Computed values

Q: What does DFT (r2SCAN) give for Rb2NaPdF6 (I4/mmm)?
A: The average Bader volume of Rb is 24.1 Å^3, the average Bader volume of Na is 7.6 Å^3, the average Bader volume of Pd is 11.9 Å^3 and the average Bader volume of F is 14.8 Å^3.

Q: What does DFT (r2SCAN) give for CrFe5Al6 (Cmmm)?
A: The average Bader volume of Cr is 14.3 Å^3, the average Bader volume of Fe is 16.4 Å^3 and the average Bader volume of Al is 10.0 Å^3.

Q: What does DFT (r2SCAN) give for YMg5Rh6 (Cmmm)?
A: The average Bader volume of Y is 13.1 Å^3, the average Bader volume of Mg is 5.3 Å^3 and the average Bader volume of Rh is 24.6 Å^3.

Q: What does DFT (r2SCAN) give for ZrCoCu (Cmcm)?
A: The average Bader volume of Zr is 14.0 Å^3, the average Bader volume of Co is 15.7 Å^3 and the average Bader volume of Cu is 13.8 Å^3.